Calculated properties

rMS-RPBEl run on Mg2ZrSc5Ru4 [I4/mmm, #139] (remark: doubtful: it includes the strain energy of another functional's geometry) finished: E_form = -0.46 eV atom⁻¹
DFT (PBEsol) run on Sr2Hg3Al [P-6m2, #187] finished: E_form = -0.47 eV atom⁻¹
WC run on SrPb3O4 [Pm-3m, #221] finished: E_form = -1.54 eV atom⁻¹
r2SCAN meta-GGA run on SrEuAu2Zn4Ge2 [Amm2, #38] finished: E_form = -0.55 eV atom⁻¹